DFT results

[DD-RSH-CAM] α-PbO2-type germanium(IV) oxide, substitutional carbon on the oxygen site (remark: further charges may be stable): transition level (4+/3+) above Ev = 2.62 eV, transition level (4+/3+) below Ec = 2.63 eV, triple donor level (3+/2+) above Ev = 2.64 eV, triple donor level (3+/2+) below Ec = 2.60 eV, double donor level (2+/+) above Ev = 2.90 eV, double donor level (2+/+) below Ec = 2.35 eV
[HSE] hexagonal hafnium(IV) sulfide (space group No. 194), substitutional fluorine on the sulfur site: donor level (+/0) above Ev = 1.85 eV, donor ionization energy (+/0) = 0.03 eV
[HSE] Be4Te3Se (space group P-4m2), N on Te's site, site 2f at 0.5 0.5 0.26: acceptor ionization energy (0/-) = 0.10 eV, acceptor level (0/-) below Ec = 2.53 eV
[r2SCAN with HSE06 band edges] monoclinic K6Si2O7 (space group No. 14), substitutional arsenic on the silicon site: transition level (+/-) above Ev = 3.32 eV, transition level (+/-) below Ec = 1.93 eV
[HSE] cubic lithium aluminum nitride (space group No. 206), nitrogen-on-aluminum antisite defect: transition level (2+/0) above Ev = 0.89 eV, transition level (2+/0) below Ec = 3.26 eV, transition level (0/2-) above Ev = 2.28 eV, transition level (0/2-) below Ec = 1.87 eV, triple acceptor level (2-/3-) above Ev = 3.45 eV, triple acceptor level (2-/3-) below Ec = 0.70 eV
[PBE0] cubic yttrium sesquioxide (space group No. 206), vacancy–zirconium defect pair (Va_Y–Zr_Y) (remark: at or just beyond a band edge in HSE06): triple acceptor level (2-/3-) above Ev = 6.20 eV, triple acceptor level (2-/3-) below Ec = 0.18 eV
[HSE] beta-stannous selenide (space group No. 63), substitutional fluorine on the selenium site (remark: By its imaginary polar vibration the perfect crystal would distort at 0 K, and these numbers are for the undistorted form): donor level (+/0) above Ev = 0.48 eV, donor ionization energy (+/0) = 0.00 eV
[HSE] pyrochlore thulium dititanate, oxygen self-interstitial (remark: further charges may be stable; 4f levels left out): transition level (0/2-) above Ev = 1.32 eV, transition level (0/2-) below Ec = 3.09 eV
[HSE] As2SO6 (space group P21212), Cr on As's site: donor level (+/0) above Ev = 0.55 eV, donor ionization energy (+/0) = 5.24 eV, acceptor ionization energy (0/-) = 3.26 eV, acceptor level (0/-) below Ec = 2.53 eV, transition level (-/3-) above Ev = 4.98 eV, transition level (-/3-) below Ec = 0.82 eV
[r²SCAN] α-aluminum(III) oxide, hydrogen–fluorine defect pair (H_i–F_O) (remark: a lower state of F_O–H_i(+3) may be missing): triple donor level (3+/2+) above Ev = -0.51 eV
[HSE] monoclinic Ga3AlN4 (gallium aluminum nitride) (space group No. 6), vacant gallium site, on the 1a site, fractional coordinates 0.5, 0, 0.67: acceptor ionization energy (0/-) = 1.63 eV, acceptor level (0/-) below Ec = 2.08 eV, double acceptor level (-/2-) above Ev = 2.05 eV, double acceptor level (-/2-) below Ec = 1.67 eV, triple acceptor level (2-/3-) above Ev = 2.47 eV, triple acceptor level (2-/3-) below Ec = 1.25 eV
[HSE] α-gallium mononitride, germanium–calcium defect pair (Ge_Ga–Ca_Ga): donor level (+/0) above Ev = 0.17 eV, donor ionization energy (+/0) = 3.03 eV